tetragonal CuHfTi [I4mm, tetragonal] by AM05+SOC (remark: doubtful: it includes the strain energy of another functional's geometry) → formation energy from the elements -0.11 eV per atom
tetragonal Cu3Ge [I4/mmm, tetragonal] by SCAN+rVV10 → formation energy from the elements -0.03 eV per atom
MgHgZn2S4 [P-4m2] by HSE06 → formation energy from the elements -0.93 eV per atom
orthorhombic TaTi2W3 [Amm2, orthorhombic] by PBEsol → formation energy from the elements -0.04 eV per atom